Calculated properties

Task: estimate the r2SCAN+rVV10 result for the etch step Cl2(g) → Cl (on a further Si) + Cl (on the site's own Si and its neighbour H), with the surface's Si-H (the named bond) parted (the first reaction of Cl2 near the Si-H end group's bond of (*Si)(*SiH)2SiH) on H-terminated Si(110) (one H per surface Si atom) (1.25 nm² cell).
Answer: μ⊥(TS) − μ⊥(initial surface) per cell, positive toward the vacuum -0.66 e Å, transition-state Hirshfeld charge of the reacting hydrogen atom 0.03 e and shift in the cell's outward dipole moment in the adsorbed-product state, referenced to the surface before the step -0.09 e Å